Calculated properties

At the TASK level, O interstitial near the Ge(001) interface with GeO₂ (interface 1, 1.2 Å deep in Ge, 2 bonded Ge neighbours when charged 0, 2 when charged -2) (remark: one site in one model; shallow levels aren't counted) shows a stable charge q for EV ≤ EF ≤ EC of Ge of 0.00 e.